Compound & Space group & System & measured & Theory & Remark & Result \\
\hline
rhenium silver chloride (ReAg$_2$Cl$_6$) & R$\bar{3}$ & neutral Va$_\text{Re}$ center, cell size N$_{atoms}$ = 36 & - & PBEsol & not the ground state & total magnetization of the cell 5 Bohr magnetons; highest spin moment of any atom 1.539 Bohr magnetons \\
intermetallic WMo$_2$ & - & (001) slab, ~13 Å slab cut parallel to the {110} planes of the cubic parent structure & - & LDA & - & electron work function 5.07 eV \\
(001) intermetallic Pt$_2$Ni$_3$Cu surface & P2/m & slab thickness = 18.7 Å & - & LDA & - & mean density of states in a window of roughly ±0.2 eV centred on E$_F$ 1.701 states/eV per atom \\
B$_3$N$_2$P & P3m1 & neutral Va$_\text{P}$ center, cell size N$_{atoms}$ = 24 & - & r2SCAN & - & mean outward NN displacement Δr around the defect -0.064 angstrom; largest displacement of a host atom 0.207 angstrom \\
MgHg2STe2 & P3m1 & (11-20) surface, 8.9 Å film & - & HSE06 & - & E$_{vac}$ − E$_{CBM}$ 4.05 eV \\
alpha-SnO & - & 2D sheet, layer count 4 & bulk SnO (P4/nmm): smallest direct gap = 2.5 eV & PBE+D3(BJ) & - & calculated smallest valence-to-conduction band gap at the same k-point 1.799 eV \\
Cs$_2$SiF$_6$ & Fm$\bar{3}$m & neutral Va$_\text{Cs}$ center, 36-atom cell, μ$_i$ = μ$_i$(pure element) & - & r2SCAN & - & defect formation enthalpy ΔH$_f$ 7.85 eV \\
niobium tungsten molybdenum carbide (NbWMoC$_3$) & Amm2 & (010)-oriented surface, slab thickness = 8.9 Å & - & PBEsol & - & electron work function 4.24 eV \\
tin carbide (Sn$_5$C$_3$) & P$\bar{4}$3m & Ga$_\text{Sn}$ center (4-fold site), substitution level 1/20 & - & PBE & - & a-axis length 5.483 angstrom; avg. dopant–NN distance (4 neighbors) 2.498 angstrom; atomic volume change ΔΩ/Ω$_0$ -1.533 % \\
ordered AlTe$_{0.5}$Se$_{0.125}$S$_{0.375}$ & - & neutral Se$_\text{Te}$ center (site 1 of 2) in a sheet, cell size N$_{atoms}$ = 32 & - & PBEsol & - & calculated largest spacing between adjacent energy levels near the Fermi level 1.166 eV; calculated energy of the lowest unoccupied state relative to the highest occupied state 1.166 eV \\
monteponite (CdO) & - & - & a = 4.695 Å (298 K) & PBEsol & - & a-axis length 4.707 angstrom \\
(11$\bar{2}$0) Ge$_5$Si$_2$C$_3$ surface & R3m & slab thickness = 3.5 Å & - & LDA & - & electron work function 4.85 eV \\
(100) ordered FeSe$_{0.5}$Te$_{0.5}$ surface & Pmmn & slab thickness = 5.8 Å & - & PBEsol & - & ⟨d$_{NN}$⟩ 2.366 angstrom; film thickness t from the outermost nuclear positions 4.115 angstrom; separation of the closest pair of atoms 2.289 angstrom \\
CsRbTeBr$_6$ & F$\bar{4}$3m & neutral Va$_\text{Te}$ center, cell size N$_{atoms}$ = 36 & - & r2SCAN & - & calculated largest spacing between adjacent energy levels near the Fermi level 1.057 eV; calculated energy of the lowest unoccupied state relative to the highest occupied state 1.040 eV \\
HgMg3Zn2S4Se2 & Cm & - & - & r2SCAN & - & average distance between Zn and its 4 nearest neighbours 2.396 angstrom; average distance between Mg and its 4 nearest neighbours 2.487 angstrom \\
WNb & - & (100) film, about 10 Å thick, with Re for the outermost Nb & - & PBE & - & mean density of states in a window of roughly ±0.2 eV centred on E$_F$ 1.151 states/eV per atom \\
NbWS3Se & C2/m & sheet, 1 layer & - & PBE+D3(BJ) & - & mean density of states in a window of roughly ±0.2 eV centred on E$_F$ 0.564 states/eV per atom \\
ordered HfS$_{0.5}$Se$_{1.5}$ & P3m1 & neutral Va$_\text{Se}$ center (site 1 of 6), cell size N$_{atoms}$ = 36 & - & PBE+D3(BJ) & - & mean outward NN displacement Δr around the defect 0.334 angstrom; largest displacement of a host atom 0.358 angstrom \\
Na$_4$ZrCO$_6$ & C2 & - & - & HSE06@PBE & - & calculated electronic band gap 5.04 eV \\
ordered Mg$_{0.2}$Cd$_{0.2}$Zn$_{0.6}$O & R3m & Ga$_\text{Cd}$ center, substitution level 1/4 & - & PET-MAD-S 1.6 (machine-learned potential) & - & substitutional energy -2.18 eV \\
gamma-TiAl & P4/mmm & B$_\text{Al}$ center, with 6.25% boron & - & PBE & - & mean density of states in a window of roughly ±0.4 eV centred on E$_F$ 0.837 states/eV per atom \\
MoNi3 & Pmmn & (100) surface, 4.2 Å film & - & r2SCAN & doubtful: it includes the strain energy of another functional's geometry & surface energy 2.39 J/m2 \\
AgCuAl & C2/m & - & - & PET-OMat-S (machine-learned potential) & - & compression modulus 103 GPa \\
ordered Hf$_{0.5}$Ti$_{0.5}$O$_2$ & I4$_1$/a & - & - & MACE-MPA-0 (machine-learned potential) & - & V/N 10.9 Å^3/atom \\
InGaAl2Sb4 & Amm2 & Cd substituting for Ga, 1 in 4 & - & r2SCAN & - & substitutional energy 0.52 eV \\
Zr$_2$CN & R$\bar{3}$m & Ti$_\text{Zr}$ center, substitution level 1/14 & - & r2SCAN & - & mean density of states in a window of roughly ±0.4 eV centred on E$_F$ 0.249 states/eV per atom \\
copper titanium sulfide (CuTi$_2$S$_4$) & I4$_1$/amd & - & - & GFN1-xTB (tight binding) & - & mean density of states in a window of roughly ±0.4 eV centred on E$_F$ 1.010 states/eV per atom \\
CoNi2Si6 & Immm & (001) surface, 22.7 Å film & - & PBE & - & calculated electronic band gap 0.00 eV \\
rubidium gold oxide (RbAuO$_2$) & Cmcm & (100)-oriented surface, slab thickness = 7.1 Å & - & PBE & doubtful: it includes the strain energy of another functional's geometry & surface energy 0.22 J/m2 \\
(100) ordered Al$_{0.2}$Sc$_{0.8}$N surface & I4/m & slab thickness = 10.4 Å & - & r2SCAN & - & surface energy 1.83 J/m2 \\
titanium vanadium molybdenum oxide (TiV$_2$MoO$_8$) & P$\bar{1}$ & - & - & RPBE & - & mean density of states in a window of roughly ±0.4 eV centred on E$_F$ 0.501 states/eV per atom; spin polarization near the Fermi level 58.95 %; highest spin moment of any atom 1.302 Bohr magnetons \\
AlVO4 & I-4m2 & (100) surface, 7.4 Å film & - & r2SCAN & doubtful: it includes the strain energy of another functional's geometry & surface energy 0.42 J/m2 \\